Computed values

compound, system, method, remark, segregation-induced change in GB specific resistance [fΩ m²], RA product [fΩ m²], mean electron reflectivity [%], Landauer conductance per unit cross-sectional area [×10¹⁵ S/m²]
Mg substituting for Si at the (131) twin boundary in C54 TiSi2, "2.74 solute atoms per nm², with a the shortest axis and c the longest", r²SCAN + Landauer transport, this method missed its lab check on pure metals' clean boundaries; may not be converged, -0.15, 1.79, 52.7, 0.2947
H at the Σ9 (114)[1-10] symmetric tilt boundary in face-centred cubic Rh, "interstitial solute, 3.26×10¹⁴ atoms/cm²", LAK + Landauer transport, the same calculation in r2SCAN missed its lab check on pure metals' clean boundaries; may not be converged; the boundary changed form in its last relaxation, 0.028, 0.428, 50.5, 1.182